A sheet of CrSeTe (P3m1) (3 layers) was studied in DFT-PBEsol, where its magnetic moment per atom equals 0.78 μB per atom.
A freestanding sheet of CdI2-type Te$_2$V (N = 2 layers) was studied in r2SCAN+D3(BJ), where its magnetic moment per atom equals 0.45 μB per atom.
Within DFT-PBE, LiTi (Pm-3m, #221) is found to have a magnetic moment per atom of 0.35 μB per atom.
Within rVV10, Br$_2$CoCrS$_2$ (Pmm2, #25) is found to have a magnetic moment per atom of 0.50 μB per atom.
The (111) surface of bcc Fe (Im-3m) (7.4 Å film) was studied in DFT-PBEsol, where its magnetic moment per atom equals 2.57 μB per atom.
Within DFT-PBE, the (11-20) facet of CoMn (P-6m2, #187) (7.3 Å thick layer) (remark: doubtful) is found to have a magnetic moment per atom of 1.01 μB per atom.
Co$_6$Fe$_2$Ni$_6$PdPt (I-42m, #121) was studied in DFT-PBE, where its magnetic moment per atom equals 1.21 μB per atom.
Within LDA (VWN), the (110) surface of MnFeNi2 (Pmmm) (8.3 Å film) is found to have a magnetic moment per atom of 1.94 μB per atom.
Within DFT-PBEsol, the (110) facet of L10 FeNi (P4/mmm, #123) (3.5 Å thick layer) is found to have a magnetic moment per atom of 1.81 μB per atom.
The (10-10) surface of CrFe2 (P-3m1) (13.7 Å film) was studied in DFT-PBEsol, where its magnetic moment per atom equals 1.27 μB per atom.
The (110) facet of FeO$_4$Sb (I4$_1$md, #109) (9.4 Å thick layer) was studied in DFT-PBE, where its magnetic moment per atom equals 0.50 μB per atom.
Within DFT-PBEsol, CoAg3 (Pm-3m) (remark: not the ground state) is found to have a magnetic moment per atom of 0.34 μB per atom.
The (001) facet of B20 MnSi (4.5 Å thick layer) was studied in DFT-PBEsol, where its magnetic moment per atom equals 1.07 μB per atom.
Within PW91, D03 Fe$_3$Si is found to have a magnetic moment per atom of 1.25 μB per atom. When it is measured, the saturation moment per atom is 1.15 μB (D0_3, polycrystal, 300 K, MPMS magnetometry).
Within DFT-PBEsol, a (100) slab of AlLi$_2$O$_4$V (~10 Å thick, indexed on the ordered crystal's axes, outermost V replaced by Cr) is found to have a magnetic moment per atom of 0.30 μB per atom.
CoMnP (Pnma, #62) was studied in DFT-PBEsol, where its magnetic moment per atom equals 0.98 μB per atom. In the lab, it shows a saturation moment per atom of 1 μB (approximate).